Simulation summary

Calculations on a neutral N interstitial defect (N_{i}) in Al2Pd [Fm-3m] (in the aluminum-rich limit, using a cell of 48 atoms) with r²SCAN (remark: doubtful) yield a formation energy of 0.66 eV.
With PBE, we obtain for the (001) surface plane of C54 Si2Ti (10.6 Å thin film) a density of states within about 0.2 eV of the Fermi level of 0.586 states/eV per atom.
Calculations on Nb2P4TaV [Cm] with LDA (remark: doubtful: it includes the strain energy of another functional's geometry) yield an energy of mixing from TaNb3P4 and TaV3P4 in the Cm structure of 15.66 meV/atom.
With r²SCAN, we obtain for C5WZr4 [R-3m] a density of states within about 0.4 eV of the Fermi level of 0.213 states/eV per atom.
With PBE+D3(BJ), we obtain for a sheet of HfSe2TaTe2 [Pm] (layer number N = 1) a mean distance to the nearest neighbour of 2.684 Å, a height between the outermost atoms of 3.473 Å, a lattice constant a of 3.665 Å and a lattice constant b of 6.361 Å.
With PBE, we obtain for the (11-20) surface of BeCdSSe [R3m] (7.7 Å film) a calculated smallest direct gap of 2.323 eV.
Calculations on the (100) surface plane of MnP2Ru [Pmn2_1] (7.4 Å thin film) with PBEsol (remark: doubtful) yield a density of states within about 0.2 eV of the Fermi level of 0.989 states/eV per atom.
Calculations on the (100) surface plane of As4CZr4 [I4/mmm] (9.3 Å thin film) with PBE (remark: doubtful: it includes the strain energy of another functional's geometry) yield a surface energy of 0.53 J/m2.
With MACE-MPA-0 (machine-learned potential), we obtain for the (001) surface plane of CuO4Sr2 [I4/mmm] (6.0 Å thin film) a surface energy of 0.52 J/m2.
Calculations on the (010) surface plane of Lu2N3Y [Immm] (9.6 Å thin film) with PET-MAD-S 1.6+D3(BJ) (machine-learned potential) yield a surface energy of 1.62 J/m2.
With LDA, we obtain for MgZn4Se3Te2 [Cm] (remark: doubtful: it includes the strain energy of another functional's geometry) a formation energy of -0.64 eV/atom.
With PBE, we obtain for Au substituting for Pt (5-fold site) in MoPt2Si3 [Pmc21] (1 in 8) a density of states within about 0.4 eV of the Fermi level of 0.242 states/eV per atom.
Calculations on Co substituting for Ni (6-fold site) in Ni3S4 [I41/amd] (1 in 12) with r²SCAN yield a density of states within about 0.4 eV of the Fermi level of 0.473 states/eV per atom.
Calculations on the (0001) surface of hcp Au [P63/mmc] (7.3 Å film) with revPBE+D3(BJ) yield a surface energy of 1.69 J/m2. Experimentally, Au (Fm-3m) has a mean surface energy of 1.39 J/m² (at the melting point).
With PBEsol, we obtain for BaOS2Ti [P4/mmm] a volume of 18.6 Å³/atom.
Calculations on a sheet of Mo2SSe3 [P21/m] (2 layers) with PBE+D3(BJ) yield an ionization potential of 5.40 eV.
Calculations on As substituting for Si (next to 4 Si and 8 Ti) in Ti4AlSi3 [I4/mmm] (8.33% As) with r²SCAN yield a lattice constant a of 5.509 Å, a lattice constant c of 7.766 Å, a mean distance from the doped site to its 12 nearest neighbours of 2.791 Å and a change in volume per atom of 0.801 %.
Calculations on the (010) surface plane of GeSi3 [Pmc2_1] (hydrogen-terminated film, 6.7 Å thick) with LDA yield a calculated band gap of 0.97 eV.
Calculations on the (110) surface plane of fct FePt (11.4 Å thin film) with LDA (remark: doubtful: it includes the strain energy of another functional's geometry) yield a surface energy of 2.80 J/m2.
With WC, we obtain for PtSe8Sn3 [P-3m1] a calculated gap between filled and empty levels of 0.000 eV.
Calculations on In replacing Pb (In_{Pb}) in matlockite ClFPb (doped with 12.5% indium and biaxially strained by -1.5% in the (001) plane) with LDA (remark: doubtful: it relaxed to a cell whose proportions differ from the given one's by over 8%) yield a net spin moment of the cell of 1 μB and a largest spin moment on one atom of 0.673 μB.
With r²SCAN, we obtain for O5SnW [Pmc2_1] (remark: doubtful) a calculated band gap of 0.97 eV.
With optB88-vdW, we obtain for the (110) surface of bcc Fe [Im-3m] (16.0 Å film) a density of states within about 0.2 eV of the Fermi level of 1.050 states/eV per atom, a spin polarisation near the Fermi level of 18.14 % and a largest spin moment on one atom of 2.620 μB.
Calculations on Tl2Ga2Se2TeS [Fmm2] with PBE (remark: doubtful: the gap is so narrow that the bands may be inverted) yield an electron effective mass of 0.32 m_e.
Calculations on a (100) film of AlGaO3 (film thickness ~12 Å, plane indexed on the ordered lattice, Sc replacing the outermost Al atoms) with BLYP yield an electron affinity of 2.91 eV.
Calculations on the (11-20) surface plane of CNbTa [P3m1] (7.8 Å thin film) with PBEsol yield a density of states within about 0.2 eV of the Fermi level of 0.626 states/eV per atom.
Calculations on CoFe2Ni [P4/mmm] with PBEsol yield a lowest optical phonon at the zone centre (negative if imaginary) of 190.3 cm⁻¹.
With PBE+D3(BJ), we obtain for HfZrSSe3 [Pm] a lowest optical phonon at the zone centre (negative if imaginary) of 64.28 cm⁻¹.
With PBEsol, we obtain for α-Al2O3 a calculated band gap of 6.03 eV. Experiment gives it a band gap of 9.25 eV (sapphire).
With HSE06@PBE, we obtain for GeP2Si [Cm] a calculated smallest direct gap of 0.866 eV.
Calculations on the (001) surface plane of O4TiZr [P2_1] (5.1 Å thin film) with r²SCAN+rVV10 yield an ionization potential of 4.68 eV.
With MACE-MPA-0 (machine-learned potential), we obtain for neutral antisite Zr on the Hf sublattice (Zr_{Hf}) in CHfNZr [Pmn2_1] (32-atom cell, chemical potentials of the pure elements) a formation energy of 0.25 eV.